Relaxed structures from a DFT study of a regular Al-O bond near the interface of amorphous Al2O3 on SnO(001)

They can include metastable forms and reference structures, such as a clean host or a free molecule. Learned potentials proposed many of the starting structures, and made any amorphous part.

A reaction's end (Al50FHO123Sn48), relaxed in HSE06+D3(BJ):
223
Lattice="10.7281 0 0 0 10.7281 0 0 0 28.4067" pbc="T T T"
Sn 7.014 2.456 1.522
Sn 7.098 7.851 1.528
Sn 1.678 2.476 1.649
Sn 4.372 5.122 1.593
Sn 9.894 5.204 1.6
Sn 9.733 10.518 1.569
Sn 4.247 10.45 1.818
Sn 1.775 7.848 1.96
O 8.428 3.836 2.592
O 5.612 1.079 2.715
O 8.304 1.161 2.703
O 5.743 3.764 2.747
O 5.808 6.449 2.672
O 8.511 6.524 2.708
O 8.391 9.211 2.748
O 0.261 1.168 2.757
O 3.051 3.78 2.828
O 5.71 9.121 2.754
O 0.341 9.229 2.826
O 2.929 1.116 2.867
O 0.395 3.837 2.854
O 0.464 6.535 2.926
O 3.136 6.471 2.888
O 3.023 9.146 3.109
Sn 7.135 5.141 3.801
Sn 4.388 2.474 3.927
Sn 9.667 2.508 3.853
Sn 9.7 7.873 3.932
Sn 7.047 10.528 3.862
Sn 1.754 5.096 4.017
Sn 4.526 7.752 3.989
Sn 1.578 10.594 4.028
Sn 1.689 2.505 6.302
Sn 7.053 2.512 6.268
Sn 4.437 5.135 6.297
Sn 9.801 5.24 6.282
Sn 1.737 7.865 6.301
Sn 7.106 7.875 6.288
Sn 4.354 10.499 6.288
Sn 9.711 10.602 6.29
O 2.999 1.118 7.412
O 5.678 1.122 7.376
O 0.308 1.211 7.436
O 8.359 1.221 7.444
O 3.071 3.799 7.43
O 0.387 3.893 7.431
O 8.431 3.899 7.354
O 3.113 6.482 7.407
O 5.799 6.487 7.401
O 8.483 6.58 7.433
O 5.723 9.173 7.419
O 0.358 9.253 7.371
O 8.399 9.264 7.438
O 5.755 3.804 7.471
O 0.43 6.573 7.459
O 3.041 9.164 7.481
Sn 9.728 2.567 8.544
Sn 7.123 5.193 8.547
Sn 7.033 10.566 8.549
Sn 4.381 2.454 8.55
Sn 1.753 5.189 8.56
Sn 4.425 7.823 8.559
Sn 9.784 7.927 8.555
Sn 1.674 10.549 8.553
Sn 1.728 2.503 10.861
Sn 7.029 2.559 10.921
Sn 4.484 5.141 10.904
Sn 9.806 5.35 10.928
Sn 1.769 7.894 10.919
Sn 7.097 7.907 10.929
Sn 9.729 10.661 10.854
Sn 4.359 10.484 10.954
O 0.373 9.335 11.922
O 2.989 1.098 12.04
O 5.684 1.123 12.035
O 0.31 1.266 12.022
O 3.102 3.767 11.991
O 0.407 3.94 11.971
O 8.45 3.987 12.002
O 3.15 6.463 11.998
O 5.823 6.486 12.028
O 8.4 9.372 12.014
O 8.363 1.307 12.087
O 0.463 6.658 12.118
O 8.493 6.695 12.117
O 5.734 9.171 12.114
O 5.766 3.81 12.161
O 3.039 9.142 12.183
Sn 9.751 2.619 13.073
Sn 1.8 5.171 13.138
Sn 4.365 2.463 13.225
Sn 7.133 5.239 13.248
Sn 4.433 7.79 13.249
Sn 9.799 8.071 13.17
Sn 1.657 10.576 13.208
Sn 7.053 10.6 13.209
F 9.907 5.793 14.568
H 10.416 3.112 15.242
O 10.649 3.548 16.089
Al 10.404 6.233 16.099
O 1.395 5.704 16.359
O 3.123 8.286 16.621
O 0.173 7.811 16.796
Al 1.452 4.024 16.945
O 9.108 5.541 17.146
Al 1.923 7.218 17.14
O 2.698 2.981 17.292
Al 9.613 3.883 17.497
O 8.934 10.33 17.51
O 0.631 1.086 17.603
Al 9.943 8.876 17.823
Al 3.923 9.283 17.759
O 8.685 2.489 17.876
O 5.855 3.565 17.895
Al 2.264 1.491 18.039
O 3.456 0.198 18.088
Al 9.754 1.04 18.134
O 8.405 8.066 18.095
O 5.724 8.931 18.133
O 0.363 4.207 18.394
Al 7.388 9.751 18.363
Al 6.995 2.509 18.61
Al 8.444 6.4 18.575
O 4.436 6.218 18.686
O 1.773 6.66 18.841
O 6.756 0.763 18.894
O 6.832 6.187 19.061
Al 5.806 4.699 19.212
Al 5.598 7.447 19.151
O 3.167 8.83 19.307
O 0.047 8.982 19.391
Al 0.578 5.493 19.635
O 9.622 0.756 19.845
O 9.531 5.766 19.792
O 2.314 1.478 19.887
Al 3.33 5.72 19.922
O 7.16 3.657 19.995
Al 3.111 10.529 20.009
Al 1.663 8.134 20.11
O 7.746 9.631 20.13
O 1.992 4.588 20.4
O 4.661 4.717 20.641
Al 6.496 0.325 20.65
Al 9.622 9.651 20.656
O 4.645 0.141 20.837
O 5.753 7.944 20.869
Al 2.17 2.865 20.983
O 0.624 6.857 20.976
O 3.068 6.927 21.231
O 1.963 9.558 21.242
Al 10.051 1.575 21.297
O 9.017 8.045 21.508
O 6.319 1.861 21.582
Al 9.475 6.267 21.567
O 0.625 2.652 21.723
Al 7.298 8.573 21.688
Al 7.31 3.455 21.758
O 8.909 2.721 22.005
O 3.626 2.75 21.982
O 10.166 10.689 22.045
Al 4.694 1.383 22.115
O 7.934 5.39 22.078
Al 4.54 7.5 22.099
Al 1.562 6.018 22.281
O 6.954 10.256 22.253
Al 4.4 4.415 22.428
O 10.65 5.172 22.516
O 5.041 6.064 22.921
Al 2.168 9.063 22.904
Al 10.168 3.498 23.08
O 2.693 4.877 23.098
O 3.928 8.815 23.111
O 6.083 3.899 23.167
O 6.932 7.822 23.237
Al 6.782 5.933 23.3
O 1.567 7.439 23.41
O 4.477 0.684 23.702
Al 7.448 0.22 23.757
Al 10.582 0.173 23.778
O 1.468 10.226 23.975
O 10.583 1.921 24.054
O 7.359 1.871 24.287
O 8.992 10.287 24.266
O 9.186 4 24.5
Al 4.732 9.589 24.496
Al 5.933 2.949 24.832
O 4.077 3.289 24.802
Al 2.736 4.441 24.83
O 6.474 10.004 24.947
O 7.197 6.231 24.988
Al 6.974 8.041 25.037
Al 1.529 7.05 25.123
Al 3.807 1.436 25.228
O 1.143 3.928 25.378
O 5.187 8.02 25.391
Al 8.45 2.595 25.585
O 2.967 6.05 25.611
O 0.01 6.334 25.614
Al 0.562 2.181 25.698
O 2.159 1.463 25.794
O 3.682 10.256 25.759
Al 10.151 4.641 25.853
O 1.529 8.533 25.946
Al 1.763 10.353 25.906
O 0.017 0.186 25.99
O 5.361 1.643 26.037
O 7.041 3.639 26.049
Al 9.14 10.191 26.046
O 8.497 8.464 26.122
Al 6.388 0.335 26.539
Al 7.119 5.325 26.486
Al 4.383 6.873 26.491
O 8.089 0.784 26.57
O 9.921 2.924 26.598
Al 9.627 7.182 26.773
O 8.822 5.596 26.98
O 5.633 5.886 27.158
Al 3.929 9.688 27.532
O 3.496 7.933 27.611
O 2.157 10.121 27.743
O 5.624 10.07 27.682
Al 1.614 8.408 27.755
O 10.655 7.905 27.947
